Calculated properties

We ran r²SCAN+rVV10 on an unsupported 6-cation-layer slab model of the brookite TiO$_{2}$ (111) surface (indexed with a = 9.2 Å, b = 5.4 Å, c = 5.1 Å, no adsorbates) (remark: not checked against measurements) and found that its bond length averaged over cation layer 1 as counted from each of the two surfaces is 1.900 angstrom, its bond length averaged over cation layer 2 as counted from each of the two surfaces is 1.940 angstrom and its bond length averaged over cation layer 3 as counted from each of the two surfaces is 1.943 angstrom.
When a free-standing rutile (P42/mnm) SnO$_{2}$(001) slab with 10 cation layers (HF coverage of 1 per 23 Å² on each side) is calculated with r²SCAN+rVV10 (remark: not checked against measurements; sensitive to the arrangement of H), the average bond length in cation layer 1 from the surface with the higher vacuum level is 1.992 angstrom, the average bond length in cation layer 2 from the surface with the higher vacuum level is 2.057 angstrom, the average bond length in cation layer 3 from the surface with the higher vacuum level is 2.061 angstrom, the average bond length in cation layer 4 from the surface with the higher vacuum level is 2.061 angstrom, the average bond length in cation layer 5 from the surface with the higher vacuum level is 2.060 angstrom and the average bond length in cation layer 6 from the surface with the higher vacuum level is 2.060 angstrom.